DFT results

1. Ba4As2Te (space group Cc, No. 9): r2SCAN+rVV10 E_form -1.61 eV per atom
2. Tl2InSe3 (space group Ibam, No. 72): hybrid DFT (HSE06) calculated Eg^dir 1.10 eV, bandgap calculated with spin–orbit coupling (SOC) 0.89 eV
3. Sr12PbBi5PtSc5O36 (space group P1, No. 1), (210) surface plane: DFT (r2SCAN) (remark: may be polar) surface energy per unit area 1.20 J/m2
4. Cs2PbSe2 (space group P2_1/c, No. 14), (011) surface plane: r2SCAN+rVV10 (remark: perhaps lowered by a distortion) surface energy per unit area 0.20 J/m2
5. Sr29Ac2O32 (space group C2/m): DFT (r2SCAN) bulk elastic modulus 90 GPa
6. MgGe3O7 (space group P-1, No. 2): DFT (r2SCAN) bulk elastic modulus 211 GPa
7. ordered Rb0.25Na0.25Li1.5Si2O5 (space group P2/m, No. 10): r2SCAN+rVV10 net magnetic moment μ 0.00 Bohr magnetons per atom
8. Ta3V10S24 (space group Cm, No. 8): DFT (r2SCAN) E_form -1.14 eV per atom
9. LiSrCaAlSbSe2 (space group R-3m): DFT (r2SCAN) bulk elastic modulus 46 GPa
10. TiMoGa2Ge2 (space group P-1, No. 2): DFT (r2SCAN) mean atomic volume 15.4 Å^3/atom
11. Ti3VO6 (space group R-3, No. 148), (10-14) surface plane: DFT (r2SCAN) surface energy per unit area 1.31 J/m2
12. LaDyO2Cl2 (space group P4/nmm, No. 129): r2SCAN+rVV10 modulus of elasticity in shear 40 GPa, modulus of elasticity 104 GPa
13. Cu2ReCl6 (space group P21/c): r2SCAN+rVV10 E_form -0.79 eV per atom
14. Na3NbSe4 (space group P-42_1c, No. 114), (101) surface plane, against: InP: band alignment (HSE06, as a correction to r2SCAN+rVV10) (remark: about 0.8 eV more on a face of like energy) barrier height min(Φe, Φh) from InP at the HSE06 level -0.76 eV
15. Ti6Ta3Au4C6 (space group R-3m, No. 166): DFT (r2SCAN) modulus of elasticity in shear 82 GPa, modulus of elasticity 216 GPa
16. Fe10Pt17Al3 (space group P-1, No. 2): DFT (r2SCAN) highest magnetic moment on any atom 3.35 Bohr magnetons, μ_0M_s 0.99 T, Fermi-level spin polarization magnitude 42 %, energy change from FM to the most stable non-FM ordering 32 meV per magnetic atom